| Formula | Symmetry | Method | Result |
|---|---|---|---|
| LiGe2N3 | Cmc21 | r²SCAN+rVV10 with independent particles and HSE06's gap, at long wavelengths | long-wavelength birefringence in the independent-particle approximation 0.012; static refractive index in the independent-particle approximation 2.15 |
| Th2Sb3Se | P4mm | phonons alone in PBEsol, at 300 K | electronic mean free path ℓ at T = 300 K 13.4 nm |
| MgTeO4 | P2/c | r²SCAN+rVV10 | magnetic moment per atom 0.00 μB per atom |
| Ca2PCl | R-3m | r²SCAN+rVV10 | effective mass of electrons 0.48 m_e |